transition-state theory on HSE06-D3(BJ)//r2SCAN+rVV10 predicts that tris(acetylacetonato)ruthenium adsorbed on a full inhibitor layer of acetic acid (bound by AcOH + OH* → C2H3O2* + H2O; 3.4 per nm²) on amorphous SiO2 with 4.1 OH per nm² (1.45 nm² cell) (remark: not checked against measurements; crowded by its periodic images; one patch of a glass that a learned potential made; the slab has a lower form; with estimated vibrations) has a Arrhenius activation energy of molecular desorption (250 °C) of 1.15 eV, a log10 of the rate constant of molecular desorption in s⁻¹ (150 °C) of 5.6, a log10 of the rate constant of molecular desorption in s⁻¹ (250 °C) of 8.2 and a log10 of the rate constant of molecular desorption in s⁻¹ (350 °C) of 10.0.